Calculated properties

1. gaseous tetramethoxotin (Sn(OMe)4), O atom (bonded to C and Sn; one of 4 alike), in the isolated-molecule limit: PBEsol ΔSCF on r²SCAN+rVV10 geometries O 1s photoelectron peak position on a vacuum-referenced binding-energy scale calibrated with one experimental line 537.48 eV, O 1s BE shift from O with 2 bonded H neighbors in H<sub>2</sub>O vapor -2.42 eV
2. AlN (P63mc), wurtzite structure, in hydrostatic tension: HSE06 on r²SCAN geometries (remark: not checked against measurements) theoretical strength in hydrostatic tension estimated at the r2SCAN peak-stress strain 38.1 GPa
3. CCHCH<sub>2</sub>CCCHCHC* dissociation into CHCCCH<sub>2</sub>CHC* and CHC* on Rh(211): harmonic transition-state theory on optB88-vdW//rev-vdW-DF2 (remark: the same calculation in rev-vdW-DF2 missed its lab check on barriers) log₁₀ of the forward rate constant k<sub>f</sub> (s⁻¹) at 200 °C 0.1, log₁₀ of the forward rate constant k<sub>f</sub> (s⁻¹) at 300 °C 2.5, log₁₀ of the forward rate constant k<sub>f</sub> (s⁻¹) at 400 °C 4.1, lg(k<sub>rev</sub>/s⁻¹) at 300 °C, site-normalised, unit coverages -1.4
4. clean (001) surface of germanium with 2×1 periodicity, reaction SiH3CH3(g) → SiH2CH3* + H* (dissociative adsorption; SiH2CH3 goes to the Ga atom and H to the Ge atom) at the two atoms of one dimer (bare Ge and bare Ga), surface cell area 2.56 nm²: r²SCAN+rVV10 (remark: one fragment hasn't reached its own site; other bonds change too) change in zero-point energy from the separated reactants to the product 0.00 eV
5. cobalt (Co) (Fm-3m, No. 225), H–vacancy complex, ferromagnetic, H with 5 Co neighbors: PBEsol on rescaled RPBE geometries vacancy trapping energy of interstitial hydrogen neglecting zero-point energy (positive when trapping is favorable) 0.26 eV, E<sub>b</sub>(H–vacancy) for interstitial H (positive = attractive, incl. RPBE ZPE) 0.28 eV
6. free-standing (101) slab of polar orthorhombic (Pca21) HfO<sub>2</sub> with 8 cation layers, polar axis ∥ c, double-sided H<sub>2</sub>O adsorption at 3 per 36 Å² per face: PBEsol on r²SCAN+rVV10 geometries (remark: the same calculation in r2SCAN+rVV10 missed its lab check; includes the effect of the field from its faces' net charge; it may have no barrier to the lower form; only metastable) average adsorption energy E<sub>ads</sub> per H<sub>2</sub>O molecule, referenced to the clean slab (negative if favourable) -1.434 eV
7. elementary step MoO(OH)I<sub>2</sub>* + * → MoO<sub>2</sub>I<sub>2</sub>* + H* on Mo(111): harmonic transition-state theory on r²SCAN+rVV10//rev-vdW-DF2 (remark: the same calculation in rev-vdW-DF2 missed its lab check on barriers; the barrier may be far too high, as the path may not begin at the reactant's lowest pose) log₁₀ of the forward rate constant k<sub>f</sub> (s⁻¹) at 200 °C -7.1, log₁₀ of the forward rate constant k<sub>f</sub> (s⁻¹) at 300 °C -3.6, log₁₀ of the forward rate constant k<sub>f</sub> (s⁻¹) at 400 °C -1.2
8. short-circuited WSi<sub>2</sub>(110)/ZrO<sub>2</sub>(001)/WSi<sub>2</sub>(110) capacitor with a ferroelectric Pca2_1 film, 8 cation planes thick, tetragonal WSi2 strained to fit the film, abrupt single-domain model, polarization counted from cubic fluorite: TASK on r²SCAN+rVV10 geometries (remark: the same calculation in r2SCAN+rVV10 missed its lab check; the electrode is strained by up to 7.2%; includes any change in the interface's bonding) switching-induced shift of the electron injection barrier (P away from minus toward the electrode) -0.80 eV